Crystal, Space group, System, Functional, Remark, Result, experiment
Mg2HgS3, Fdd2, -, Boltzmann equation in r²SCAN+rVV10, -, "ratio of κL in the most conductive direction to that in the least conductive at 300 K (Boltzmann transport, r²SCAN) 1.06; lowest directional κL at 300 K (r2SCAN+vdW) 1.60 W/(m·K); average frequency-normalised phonon linewidth at 300 K (Boltzmann transport, r2SCAN) 2.47 %; mean κ_lat at T = 300 K obtained by solving the phonon Boltzmann equation with r2SCAN force constants 1.65 W/(m·K)", -
ordered Mg0.2Hg0.8Te, I-4m2, temperature: 100, Boltzmann equation in r²SCAN, -, "average frequency-normalised phonon linewidth at 100 K (Boltzmann transport, r2SCAN) 1.52 %; fraction of the phonon thermal conductivity carried by interband tunneling at 100 K (r2SCAN BTE) 1.63 %", -
monoclinic ScOF, -, -, Boltzmann equation in r²SCAN, -, "fraction of the phonon thermal conductivity carried by interband tunneling at 300 K (r2SCAN BTE) 7.00 %; ratio of κL in the most conductive direction to that in the least conductive at 300 K (Boltzmann transport, r²SCAN) 1.45; minimum over directions of the lattice thermal conductivity κl at 300 K from r2SCAN Boltzmann transport 6.48 W/(m·K); average frequency-normalised phonon linewidth at 300 K (Boltzmann transport, r2SCAN) 1.90 %; κl,avg at T = 300 K (r²SCAN) 8.02 W/(m·K)", -
Mg3Zr5, Pmm2, -, "r²SCAN, with independent particles", -, film k at 365 nm 2.91; film refractive index at 365 nm 2.03, -
Na2Sr3P4, P21/c, -, "derived from AMSET without the carriers' screening of phonons (r²SCAN's bands fitted to HSE06's, with spin-orbit coupling), and from the phonons' Boltzmann equation (r²SCAN+rVV10)", -, maximum p-type thermoelectric figure of merit at 600 K (κL scaled from 300 K) 0.126, -
YInSe3, R3m, "bands: hse06, direction: fastest, kelvin: 300, field: 100, length: 50, height: 0.3", "ensemble Monte Carlo (on r²SCAN's valleys corrected by HSE06, with an input set by hand)", with an input chosen by hand, average electron velocity over the first 50 nm at 100 kV/cm 1.27 10⁷ cm/s; Monte Carlo electron mobility along the field 340 cm²/Vs, -
stannite-type Cu2CdSiTe4, -, -, HSE06 with independent particles, -, "electronic dielectric constant ε∞ (HSE06, IPA) 8.65; α_HSE06(248 nm) 100.16 per μm", -
kagome Fe3Sn2, -, -, r²SCAN, -, volume 16.4 Å³ per atom, -
stannite CuZn2GaS4, -, -, r²SCAN, -, "phononic thermal conductivity κph parallel to the crystallographic a axis at 300 K from the BTE at the r2SCAN level 15.86 W/(m·K); κL along b at 300 K (r2SCAN, phonon BTE) 15.86 W/(m·K); κL along c at 300 K (r2SCAN-BTE) 16.58 W/(m·K); thermal-conductivity-weighted median phonon mean free path at 300 K from r2SCAN BTE calculations 310.2 nm; isotropic average of the lattice thermal conductivity tensor at 300 K without isotopic disorder (phonon Boltzmann equation, r2SCAN meta-GGA) 16.34 W/(m·K); four-phonon contribution to the total scattering rate of heat-carrying phonons at 300 K (BTE, r2SCAN) 14.8 %", -
PrMg5Hg2, Immm, -, r²SCAN, -, formation energy per atom -0.28 eV per atom, -
(100)-oriented Na2ZnBr4 surface, Pnma, -, r²SCAN, -, VBM depth below vacuum 7.41 eV, -
(110)-oriented Ca2Si5N8 surface, Cc, -, r²SCAN+rVV10, -, surface energy 2.03 J m⁻², -
cinnabar (HgS), P3121, -, r²SCAN+rVV10, -, volumetric mass density 8.11 g/cm^3; E_hull (compound itself excluded from the hull) -158 meV atom⁻¹; cohesive energy 2.15 eV per atom, "density 8.17 g/cm³ (red, hexagonal, 298 K); HgS (phase not stated): cohesive energy 398.3 kJ/mol, or 2.064 eV per atom (enthalpy of atomisation at 298.15 K)"
Cu2HgSnTeS3, Cm, -, r²SCAN+rVV10, -, volumetric mass density 6.04 g/cm^3; E_hull (compound itself excluded from the hull) 69 meV atom⁻¹; cohesive energy 3.33 eV per atom, -
AgHg2AlSe4, I-42m, -, DD-r²SCANH with spin-orbit coupling, -, Eg^dir − Eg (DD-r2SCANH) 0.00 eV, -
Pd13Ge2, P-1, -, "r²SCAN, from the optical spectrum", -, free-carrier plasma energy 3.81 eV, -
(100)-oriented Sc4Zn surface, C2/m, -, PBEsol, -, surface energy 1.34 J m⁻², -
BiSbTe3, P2/m, -, "strained cells' levels (r²SCAN, without spin-orbit coupling)", -, conduction-band deformation potential 4.1 eV, -
ErFe6Al6, Immm, -, "r²SCAN+DMFT at 600 K with a fixed double counting, paramagnetic, with an assumed rate for phonons", -, electrical resistivity at 600 K from dynamical mean-field theory 134 uOhm cm; DFT+DMFT thermopower S(600 K) -0.1 μV/K, -
Hf2InC MAX phase, P63/mmc, -, "r²SCAN+rVV10, from the optical spectrum", -, free-carrier plasma energy 4.22 eV, -
Sc6SbSe4, Cmcm, -, "r²SCAN+rVV10, from the optical spectrum", -, free-carrier plasma energy 2.08 eV, -
RbPt4Sn12, Im-3, (310) surface, r²SCAN, -, surface energy 0.72 J m⁻², -
TmRu2Ge2, I4/mmm, -, r²SCAN, -, intraband plasma energy at the r2SCAN level 4.33 eV; electrical resistivity of a square nanowire 8 nm wide at 300 K (r2SCAN) 27.2 uOhm cm; phonon-limited resistivity at 77 K from the Ziman formula (r2SCAN) 4.39 uOhm cm; Drude scattering time τ at 300 K 11.02 fs; r2SCAN phonon-limited TCR at 300 K 0.354 % per K; maximum-to-minimum directional resistivity ratio from the r²SCAN functional 1.84, -
TlCu2Te2, I4/mmm, -, r²SCAN+rVV10, -, volume 24.3 Å³ per atom, -